Measurements on W18O49 (P2/m) find a formation enthalpy of -13800 kJ/mol (monoclinic). When monoclinic W$_{18}$O$_{49}$ (violet tungsten oxide) (P2/m) is calculated with revTPSS, the formation energy is -2.1 eV per atom.
When hexagonal CeNi$_2$Al$_3$ (P6/mmm) is calculated with rVV10, the magnetic moment is 0.0 μB per atom.